InSiTe3 (space group P-31m) (sheared by +3% between the [11-20] and [1-100] axes) was studied in HSE06+D3(BJ), where its computed band gap equals 0.90 eV. CaC2 (space group I4/mmm) was studied in B3LYP, where its computed band gap equals 3.08 eV. AgLi2AsI6 (space group R-3) was studied in B3PW91, where its computed band gap equals 2.82 eV. Within mBEEF, Al2Ga2BAs5 (space group R3m) (ε = -3.6% along [0001], all other strain components zero) is found to have a computed band gap of 0.53 eV. CuPt intermetallic (space group Pmma) was studied in optB88-vdW, where its computed band gap equals 0.00 eV. Within rVV10, CoN2 (cobalt nitride) (space group P2_1/c) (in the IrN2 lattice) is found to have a computed band gap of 0.00 eV. Cd2ZnWO6 (space group P21/c) (+1.5% shear strain between [001] and [010]) was studied in HSE06, where its computed band gap equals 3.96 eV. Within r²SCANh, LaCuF6 (space group R-3m) (on the lattice of AcCuF6) is found to have a computed band gap of 2.79 eV. Within HSE06, CuCaAsF (space group P4/nmm) (ε = +1% along [100], all other strain components zero) is found to have a computed band gap of 0.00 eV. Nb2Hf2CN (space group P3m1) was studied in HSE06, where its computed band gap equals 0.00 eV. Within optB88-vdW, Pd3Au2AgIn2 intermetallic (space group R3m) is found to have a computed band gap of 0.00 eV. Within LDA, CuCo3Se4S4 (space group C2/m) (sheared by +3% between the [010] and [100] axes) is found to have a computed band gap of 0.00 eV. Within rVV10, CO2 (space group R-3c) (at 1 GPa) is found to have a computed band gap of 6.37 eV. VHf2S2Se4 (space group Cm) ((001) biaxial strain, ε = -1%) was studied in rev-vdW-DF2, where its computed band gap equals 0.00 eV. Within HSE06, LaCsSe2 (lanthanum cesium selenide) (space group R-3m) is found to have a computed band gap of 2.94 eV. Within HISS, Ca2Co3Cd intermetallic (space group R-3m) (120° magnetic order) is found to have a computed band gap of 0.00 eV. TiGe3 (space group Cmcm) was studied in HSE06, where its computed band gap equals 0.00 eV. Within HSE06, TiO (space group P-62m) (+0.75% biaxial strain in the (0001) plane) is found to have a computed band gap of 0.00 eV. Within HSE06+D3, CBr2Se4 (space group Pna2_1) (-1.5% uniaxial deformation along [010]) is found to have a computed band gap of 2.46 eV. Within r²SCAN+rVV10, indium beta-alumina (Al11InO17) ((10-10) biaxial strain, ε = +1%) is found to have a computed band gap of 3.95 eV. ScAsS (space group P4/nmm) was studied in WC, where its computed band gap equals 0.00 eV. Hf2Ta7C6 (hafnium tantalum carbide) (space group P1) was studied in r²SCAN+SOC, where its computed band gap equals 0.00 eV. TaWMo2S8 (tantalum tungsten molybdenum sulfide) (space group Cm) (biaxially strained by -3.6% in the (100) plane, cell otherwise fixed) was studied in GFN1-xTB (tight binding), where its computed band gap equals 0.00 eV. Within HSE06, BaAl2TiO6 (barium aluminum titanium oxide) (space group P2_1/c) (at 2.5 GPa) is found to have a computed band gap of 4.68 eV.